Lu₂WO₆ (P2₁2₁2₁), temperature: 300 / r²SCAN / lattice thermal conductivity in its best direction at 300 K by the Boltzmann equation in r2SCAN: 3.13 W/(m K) / mean lattice thermal conductivity with one isotope of each element at 300 K by the Boltzmann equation in r2SCAN: 3.10 W/(m K) / share of the heat-carrying phonons' scattering that is by four-phonon collisions at 300 K by the Boltzmann equation in r2SCAN: 4.6 % / free path beyond which half of the heat is carried at 300 K by the Boltzmann equation in r2SCAN: 46.0 nm / lattice thermal conductivity along a at 300 K by the Boltzmann equation in r2SCAN: 3.13 W/(m K) / lattice thermal conductivity along b at 300 K by the Boltzmann equation in r2SCAN: 3.01 W/(m K)